Computed values

PET-OMAD-S (machine-learned potential) gives Sn7Ge (space group I-42m) a lowest zone-centre optic mode frequency (negative when imaginary) of 22.27 cm^-1.
PET-OMat-S (machine-learned potential) gives Cu2ZnCl4 (space group I-42m) a lowest zone-centre optic mode frequency (negative when imaginary) of 43.76 cm^-1.